Sr₃Mg₂(110) slab [P4/mmm], 11.8 Å film
functional: AM05
electron work function: 1.56 eV

Fe₃Co₂Pt(101̄0) slab [P3̄m1], 3.5 Å film
functional: PBEsol
electron work function: 4.21 eV

RhCo(110) slab [I4₁/amd], 7.7 Å film
functional: PBEsol
electron work function: 4.67 eV

AgBrCl [P21/m], sheet, 2 layers
functional: HSE06+D3(BJ)
electron work function: 6.91 eV

Y6Rh5Ga [Immm], (001) surface, 14.5 Å film
functional: PBEsol
electron work function: 3.40 eV

La₂Pd₂Au₃(001) slab [C2/m], 13.4 Å film
functional: LDA
electron work function: 4.72 eV

HfNiGe₂(100) slab [Pmn2₁], 5.8 Å film
functional: r2SCAN
electron work function: 4.24 eV

Ru₂PtAl₃(101) slab [P4/mmm], 8.6 Å film
functional: PBEsol
electron work function: 4.03 eV

NiTeS₂(112̄0) slab [R3̄m], 3.4 Å film
functional: HSE06
electron work function: 5.64 eV

Ag₈In(001) slab [I4/mmm], 4.1 Å film
functional: PBEsol
remark: doubtful: the k-mesh, or the interpolation on it, may be too coarse
electron work function: 4.45 eV

ReGaSi(110) slab [P4/nmm], 11.2 Å film
functional: vdW-DF-C09
electron work function: 4.33 eV

La₂PTe(112̄0) slab [R3m], 17.0 Å film
functional: HSE06
electron work function: 2.78 eV

Hf3NbCN2 [I4mm], (100) surface, 4.5 Å film
functional: HSE06
electron work function: 2.80 eV

FeCo₂Ni(110) slab [P4mm], 7.0 Å film
functional: HSE06
electron work function: 4.25 eV

PdAu₂Sn₆, thin film exposing the (100) face, about 10 Å thick (on the ordered crystal's own axes), with Pb for the outermost Sn
functional: LDA
electron work function: 4.26 eV

CaScCu₂Ge₂(112̄0) slab [P3̄m1], 6.3 Å film
functional: HSE03
electron work function: 4.19 eV

TaCoAl₂(110) slab [P4/mmm], 10.0 Å film
functional: r2SCAN
electron work function: 4.48 eV

Sc₂Ti₂CBi₂, thin film exposing the (001) face, about 15 Å thick (on the ordered crystal's own axes), with Lu for the outermost Sc
functional: r2SCAN
electron work function: 2.85 eV

InBiS2, (100) film, about 12 Å thick (on the ordered crystal's own axes), with Te for the outermost S
functional: HISS+SOC
remark: doubtful
electron work function: 4.62 eV

Pt₄NiCu₅, thin film exposing the (100) face, about 13 Å thick (on the ordered crystal's own axes), with Co for the outermost Cu
functional: HSE06
electron work function: 4.55 eV

MgRh2In [Fm-3m], (110) surface, 8.9 Å film
functional: HSE06
remark: doubtful
electron work function: 4.27 eV

Be₂Ru(101̄0) slab [P6₃/mmc], 3.7 Å film
functional: r2SCAN
electron work function: 4.61 eV

SnSb₃Te₆, two-dimensional (2D) nanosheet
functional: BEEF-vdW
electron work function: 5.06 eV

CrIr(100) slab [Pmma], 8.3 Å film
functional: HSE06
electron work function: 5.02 eV